## Al2 Au2 Eu1 K1 in No. 8
MACE-MPA-0 (machine-learned potential) results
modulus of rigidity (Hill average): 16.18 GPa
Young's modulus E in the Hill approximation: 42.18 GPa

## Al1 As2 Ga2 P1 in No. 156
PET-OMAD-S (machine-learned potential) results
modulus of rigidity (Hill average): 38.72 GPa
Young's modulus E in the Hill approximation: 98.04 GPa
elastic stiffness coefficient c11: 130.2 GPa
elastic stiffness coefficient c12: 44.60 GPa
elastic stiffness coefficient c13: 35.17 GPa
elastic stiffness coefficient c33: 138.1 GPa

## Ba2HfRuO6 in P4/mmm
SevenNet-0 (machine-learned potential) results
remark: not the ground state
modulus of rigidity (Hill average): 77.18 GPa
Young's modulus E in the Hill approximation: 198.3 GPa
elastic stiffness coefficient c11: 258.9 GPa
elastic stiffness coefficient c12: 97.27 GPa
elastic stiffness coefficient c13: 100.4 GPa
elastic stiffness coefficient c33: 266.8 GPa

## Cd2 S4 Te1 Zn3 in No. 160
PET-OMat-S (machine-learned potential) results
modulus of rigidity (Hill average): 20.79 GPa
Young's modulus E in the Hill approximation: 55.22 GPa
elastic stiffness coefficient c11: 78.14 GPa
elastic stiffness coefficient c12: 39.82 GPa
elastic stiffness coefficient c13: 34.89 GPa
elastic stiffness coefficient c33: 109.4 GPa